The (11-20) surface of Cs5 Cu1 Sb2 (#166) (9.5 Å thick film) was studied in DFT (LDA) (remark: doubtful: it includes the strain energy of another functional's geometry), where its surface energy equals 0.31 J/m².